DFT-r2SCAN run on cubic In₃O₄ in Fd3̄m, #227 finished: modulus of rigidity (G) = 36 GPa, Young's modulus of elasticity = 100 GPa
r2SCAN+rVV10 run on cubic Mn₂TaSi in Fm3̄m, #225 finished: modulus of rigidity (G) = 132 GPa, Young's modulus of elasticity = 340 GPa
DFT-r2SCAN run on Ca3Ta2O8 in I41/a finished: modulus of rigidity (G) = 62 GPa, Young's modulus of elasticity = 161 GPa
DFT-r2SCAN run on hexagonal Be₃TaN₃ in P6̄m2, #187 finished: modulus of rigidity (G) = 214 GPa, Young's modulus of elasticity = 506 GPa